DFT results

isolated neutral Mg–Au atom pair, lowest potential curve found, separated-atom asymptote set to zero by scalar-relativistic r2SCAN (remark: not checked against measurements) → E_int at R = 1.2 Å 48.11 eV, E_int at R = 1.3 Å 30.67 eV, E_int at R = 1.4 Å 19.39 eV, E_int at R = 1.5 Å 12.00 eV, E_int at R = 1.6 Å 7.088 eV, E_int at R = 1.8 Å 1.584 eV
isolated neutral Ga–Re atom pair, lowest potential curve found, separated-atom asymptote set to zero by scalar-relativistic MP2 (remark: not checked against measurements; lacks spin-orbit coupling, which matters here) → E_int at R = 1.8 Å 3.838 eV, E_int at R = 2 Å 0.961 eV, E_int at R = 2.2 Å -0.030 eV
isolated neutral Cl–Rh atom pair, lowest potential curve found, separated-atom asymptote set to zero by scalar-relativistic r2SCAN (remark: not checked against measurements) → E_int at R = 2 Å -3.185 eV
isolated neutral V–Sr atom pair, lowest potential curve found, separated-atom asymptote set to zero by scalar-relativistic Hartree-Fock (remark: not checked against measurements) → E_int at R = 2 Å 4.840 eV, E_int at R = 2.2 Å 3.214 eV, E_int at R = 2.4 Å 2.120 eV, E_int at R = 2.6 Å 1.416 eV
isolated neutral V–Os atom pair, lowest potential curve found, separated-atom asymptote set to zero by scalar-relativistic LDA (remark: not checked against measurements) → E_int at R = 0.3 Å 9706.3 eV, E_int at R = 0.35 Å 6471.2 eV, E_int at R = 0.4 Å 4407.9 eV, E_int at R = 0.45 Å 3077.5 eV, E_int at R = 0.5 Å 2207.2 eV, E_int at R = 0.6 Å 1202.7 eV
isolated neutral Ti–Au atom pair, lowest potential curve found, separated-atom asymptote set to zero by scalar-relativistic LDA (remark: not checked against measurements) → E_int at R = 1.3 Å 36.18 eV, E_int at R = 1.4 Å 21.87 eV, E_int at R = 1.5 Å 12.66 eV, E_int at R = 1.6 Å 6.664 eV, E_int at R = 1.8 Å 0.274 eV, E_int at R = 2 Å -2.442 eV
isolated neutral Cl–Ti atom pair, lowest potential curve found, separated-atom asymptote set to zero by scalar-relativistic Hartree-Fock (remark: not checked against measurements) → E_int at R = 1.1 Å 53.72 eV, E_int at R = 1.2 Å 36.80 eV, E_int at R = 1.3 Å 24.40 eV, E_int at R = 1.4 Å 15.80 eV, E_int at R = 1.5 Å 9.687 eV, E_int at R = 1.6 Å 5.312 eV
an isolated pair of neutral Li and Ru atoms, lowest electronic state found, relative to the separate atoms by scalar-relativistic LDA (remark: not checked against measurements) → E_int at R = 0.1 Å 8966.4 eV, E_int at R = 0.125 Å 6177.9 eV, E_int at R = 0.15 Å 4468.9 eV, E_int at R = 0.2 Å 2614.8 eV, E_int at R = 0.25 Å 1696.2 eV, E_int at R = 0.3 Å 1154.3 eV
isolated neutral Ru–Os atom pair, lowest potential curve found, separated-atom asymptote set to zero by scalar-relativistic Hartree-Fock (remark: not checked against measurements; lacks spin-orbit coupling, which matters here) → E_int at R = 1.1 Å 143.1 eV, E_int at R = 1.2 Å 87.19 eV, E_int at R = 1.3 Å 52.78 eV, E_int at R = 1.4 Å 32.08 eV, E_int at R = 1.5 Å 19.86 eV, E_int at R = 1.6 Å 12.85 eV
isolated neutral B–Ni atom pair, lowest potential curve found, separated-atom asymptote set to zero by scalar-relativistic CCSD(T) (remark: not checked against measurements) → E_int at R = 0.35 Å 788.9 eV, E_int at R = 0.4 Å 564.4 eV, E_int at R = 0.45 Å 412.4 eV, E_int at R = 0.5 Å 302.7 eV, E_int at R = 0.6 Å 162.8 eV, E_int at R = 0.7 Å 86.96 eV
an isolated pair of neutral Sc and Au atoms, lowest electronic state found, relative to the separate atoms by scalar-relativistic r2SCAN (remark: not checked against measurements) → E_int at R = 1.3 Å 38.84 eV, E_int at R = 1.4 Å 24.48 eV, E_int at R = 1.5 Å 15.00 eV, E_int at R = 1.6 Å 8.850 eV, E_int at R = 1.8 Å 1.819 eV, E_int at R = 2 Å -1.343 eV
an isolated pair of neutral B and Re atoms, lowest electronic state found, relative to the separate atoms by scalar-relativistic LDA (remark: not checked against measurements; lacks spin-orbit coupling, which matters here) → E_int at R = 1.3 Å 3.496 eV, E_int at R = 1.4 Å -0.418 eV, E_int at R = 1.5 Å -2.718 eV, E_int at R = 1.6 Å -3.972 eV
an isolated pair of neutral Sc and In atoms, lowest electronic state found, relative to the separate atoms by scalar-relativistic ωB97M-V (remark: not checked against measurements) → E_int at R = 2.2 Å 1.302 eV, E_int at R = 2.4 Å 0.108 eV, E_int at R = 2.6 Å -0.412 eV
isolated neutral Ti–Ir atom pair, lowest potential curve found, separated-atom asymptote set to zero by scalar-relativistic PBE0 (remark: not checked against measurements) → E_int at R = 0.3 Å 9486.9 eV, E_int at R = 0.35 Å 6343.2 eV, E_int at R = 0.4 Å 4338.0 eV, E_int at R = 0.45 Å 3040.0 eV, E_int at R = 0.5 Å 2188.2 eV, E_int at R = 0.6 Å 1204.2 eV
isolated neutral Ga–Ta atom pair, lowest potential curve found, separated-atom asymptote set to zero by scalar-relativistic ωB97M-V (remark: not checked against measurements) → E_int at R = 0.8 Å 449.1 eV, E_int at R = 0.9 Å 271.3 eV
isolated neutral Ne–Nb atom pair, lowest potential curve found, separated-atom asymptote set to zero by scalar-relativistic MP2 (remark: not checked against measurements) → E_int at R = 1.3 Å 20.00 eV, E_int at R = 1.4 Å 13.04 eV, E_int at R = 1.5 Å 8.560 eV, E_int at R = 1.6 Å 5.457 eV, E_int at R = 1.8 Å 2.128 eV, E_int at R = 2 Å 0.834 eV
isolated neutral Ar–Se atom pair, lowest potential curve found, separated-atom asymptote set to zero by scalar-relativistic LDA (remark: not checked against measurements) → E_int at R = 1.1 Å 73.27 eV, E_int at R = 1.2 Å 47.44 eV, E_int at R = 1.3 Å 30.49 eV, E_int at R = 1.4 Å 19.50 eV, E_int at R = 1.5 Å 12.39 eV, E_int at R = 1.6 Å 7.830 eV
isolated neutral B–Ag atom pair, lowest potential curve found, separated-atom asymptote set to zero by scalar-relativistic LDA (remark: not checked against measurements) → E_int at R = 0.9 Å 55.52 eV, E_int at R = 1 Å 32.46 eV, E_int at R = 1.1 Å 18.87 eV, E_int at R = 1.2 Å 10.57 eV, E_int at R = 1.3 Å 5.338 eV, E_int at R = 1.4 Å 1.993 eV
isolated neutral Br–Pb atom pair, lowest potential curve found, separated-atom asymptote set to zero by scalar-relativistic CCSD(T) (remark: not checked against measurements) → E_int at R = 0.5 Å 3416.7 eV, E_int at R = 0.6 Å 1846.4 eV, E_int at R = 0.7 Å 1080.9 eV, E_int at R = 0.8 Å 658.4 eV, E_int at R = 0.9 Å 406.8 eV, E_int at R = 1 Å 255.6 eV
an isolated pair of neutral V and Cd atoms, lowest electronic state found, relative to the separate atoms by scalar-relativistic CCSD(T) (remark: not checked against measurements) → E_int at R = 2.2 Å 1.213 eV, E_int at R = 2.4 Å 0.407 eV, E_int at R = 2.6 Å 0.087 eV
isolated neutral Ru–Cs atom pair, lowest potential curve found, separated-atom asymptote set to zero by scalar-relativistic ωB97M-V (remark: not checked against measurements) → E_int at R = 2.4 Å -0.771 eV
isolated neutral Mg–Os atom pair, lowest potential curve found, separated-atom asymptote set to zero by scalar-relativistic ωB97M-V (remark: not checked against measurements; lacks spin-orbit coupling, which matters here) → E_int at R = 1.5 Å 13.35 eV, E_int at R = 1.6 Å 8.943 eV, E_int at R = 1.8 Å 3.783 eV, E_int at R = 2 Å 1.363 eV, E_int at R = 2.2 Å 0.139 eV, E_int at R = 2.4 Å -0.309 eV
isolated neutral Ti–Nb atom pair, lowest potential curve found, separated-atom asymptote set to zero by scalar-relativistic ωB97M-V (remark: not checked against measurements) → E_int at R = 0.25 Å 9411.9 eV, E_int at R = 0.3 Å 6249.1 eV, E_int at R = 0.35 Å 4234.2 eV, E_int at R = 0.4 Å 2924.2 eV, E_int at R = 0.45 Å 2095.9 eV, E_int at R = 0.5 Å 1542.4 eV
an isolated pair of neutral Mo and Pb atoms, lowest electronic state found, relative to the separate atoms by scalar-relativistic LDA (remark: not checked against measurements) → E_int at R = 0.9 Å 456.8 eV, E_int at R = 1 Å 288.0 eV
isolated neutral Li–S atom pair, lowest potential curve found, separated-atom asymptote set to zero by scalar-relativistic r2SCAN (remark: not checked against measurements) → E_int at R = 0.6 Å 92.19 eV, E_int at R = 0.7 Å 55.94 eV, E_int at R = 0.8 Å 36.19 eV, E_int at R = 0.9 Å 24.67 eV, E_int at R = 1 Å 17.06 eV, E_int at R = 1.1 Å 11.39 eV
isolated neutral Sr–Zr atom pair, lowest potential curve found, separated-atom asymptote set to zero by scalar-relativistic MP2 (remark: not checked against measurements; less sure, as one determinant describes the pair poorly) → E_int at R = 2.4 Å 1.320 eV, E_int at R = 2.6 Å 0.547 eV
an isolated pair of neutral Kr and Sr atoms, lowest electronic state found, relative to the separate atoms by scalar-relativistic PBE0 (remark: not checked against measurements) → E_int at R = 2.2 Å 3.614 eV, E_int at R = 2.4 Å 1.927 eV, E_int at R = 2.6 Å 1.074 eV, E_int at R = 2.8 Å 0.638 eV, E_int at R = 3 Å 0.404 eV, E_int at R = 3.25 Å 0.240 eV
isolated neutral O–Ta atom pair, lowest potential curve found, separated-atom asymptote set to zero by scalar-relativistic r2SCAN (remark: not checked against measurements; lacks spin-orbit coupling, which matters here) → E_int at R = 1.4 Å -4.408 eV, E_int at R = 1.5 Å -6.973 eV
an isolated pair of neutral H and Zn atoms, lowest electronic state found, relative to the separate atoms by scalar-relativistic PBE0 (remark: not checked against measurements) → E_int at R = 1.2 Å 0.453 eV, E_int at R = 1.3 Å -0.329 eV, E_int at R = 1.4 Å -0.758 eV
an isolated pair of neutral Ne and In atoms, lowest electronic state found, relative to the separate atoms by scalar-relativistic ωB97M-V (remark: not checked against measurements) → E_int at R = 1.1 Å 56.30 eV, E_int at R = 1.2 Å 35.59 eV, E_int at R = 1.3 Å 22.63 eV, E_int at R = 1.4 Å 14.55 eV, E_int at R = 1.5 Å 9.477 eV, E_int at R = 1.6 Å 6.268 eV
isolated neutral Mo–Te atom pair, lowest potential curve found, separated-atom asymptote set to zero by scalar-relativistic CCSD(T) (remark: not checked against measurements) → E_int at R = 0.35 Å 8502.7 eV, E_int at R = 0.4 Å 5842.3 eV, E_int at R = 0.45 Å 4201.9 eV, E_int at R = 0.5 Å 3125.6 eV, E_int at R = 0.6 Å 1800.2 eV, E_int at R = 0.7 Å 1041.3 eV
isolated neutral Be–Lu atom pair, lowest potential curve found, separated-atom asymptote set to zero by scalar-relativistic PBE0 (remark: not checked against measurements) → E_int at R = 0.15 Å 8511.2 eV, E_int at R = 0.2 Å 4701.8 eV, E_int at R = 0.25 Å 2841.1 eV, E_int at R = 0.3 Å 1844.6 eV, E_int at R = 0.35 Å 1255.0 eV, E_int at R = 0.4 Å 877.4 eV